Computed values

Within r²SCAN+rVV10, the reaction C4H12NOSi* + H2 → C4H13NOSi + H* at a full inhibitor layer of bis(dimethylamino)dimethylsilane (bound by SiMe2(NMe2)2 + H* → SiC4H12N* + C2H7N; 1.7 per nm²) on amorphous HfO₂ film surface with an areal OH density of 6.7/nm² (lateral cell area: 1.19 nm²) (remark: one patch of a glass that a learned potential made) is found to have a length of the new H-Hf bond in the product of 1.91 Å.